Computed values

## SrCoPdP2 [#67]
r²SCAN results
enthalpy of formation: -0.83 eV per atom